- Nb3Co6Si2 (space group Im-3m): DFT-r2SCAN quadrupole coupling size (Co) 14.5 MHz, highest NQR line (Co) 3.00 MHz, field gradient Vzz (Si) 3.17 ×10²¹ V/m², field gradient's asymmetry (Si) 0.00